Formula & Space group & System & Theory & Remark & Result \\
\hline
Cu1 Ga2 Li1 Se4 & I-42m & uniaxial [100] strain of +1%, laterally clamped & DSH & - & theoretical lowest direct band-gap energy E_dir 2.092 eV \\
ordered Sn₀.₁₂₅Si₀.₈₇₅ & P-4m2 & - & GFN1-xTB (tight binding) & - & volume 23 Å3/atom \\
Fr1 Lu1 O2 & P6₃/mmc & - & r2SCAN+D3(BJ) & without LO-TO splitting & maximum zone-center phonon frequency (no LO-TO splitting) 477 cm⁻¹ \\
Cu5 Ga1 & Cmmm & under biaxial strain of +2% in the (001) plane & r2SCAN+D3(BJ)-ATM & - & volume 12 Å3/atom \\